DFT results

ordered AlP0.2Sb0.2As0.6 (space group Cm, No. 8) | SCAN (remark: doubtful: it includes the strain energy of another functional's geometry) | energy of mixing from Al5PAs4 and Al5PSb4 in the Imm2 structure 15.54 meV/atom